Simulation summary

Crystal & Case & Functional & Remark & Mean F-Mg ICOHP (added F bonded to 3 Mg) [eV] & Mean F-Mg bond order ICOBI (added F bonded to 3 Mg) \\
\hline
hydroxylated (111) face of MgO carrying 13.1 bridge-bonded OH groups per square nanometer, onto which 1.1 HF per square nanometer have been adsorbed & 0.92 nm² cell & r2SCAN+rVV10 & a rebuilt layer, which a real surface needn't reach; from a provisional projection & -1.16 & 0.09 \\